According to DFT (r2SCAN), RhFeS4 in P21/c has a theoretical band gap Eg of 0.0 eV.

According to optPBE-vdW, the (001) surface of RuCoP2 in P21/m (17.3 Å thin film) has a theoretical band gap Eg of 0.0 eV.